DFT results

## hanawaltite (Hg₇O₃Cl₂)
r2SCAN results
heat of formation: -0.46 eV/atom

## Au2 Cu3 Pd1 [Cmmm, no. 65]
r2SCAN results
heat of formation: -0.10 eV/atom

## Ba1 Mn1 O8 V2 [P-3, no. 147]
r2SCAN+U results
heat of formation: -2.49 eV/atom

## Sr8AgZn2 [Cm]
r2SCAN results
heat of formation: -0.05 eV/atom